Li2ZnGeTe4 (space group No. 121) was studied in HSE06, where its volume equals 29.5 Å^3/atom. Within PBEsol+DMFT, ScNb3Zr2 (space group No. 189) (using the ScHf3Zr2 cell parameters) is found to have a largest lasting magnetic moment of any d shell in the paramagnetic regime of 0.228 μB, a largest instantaneous d-shell magnetic moment of 1.820 μB and a quasiparticle mass enhancement of 1.121.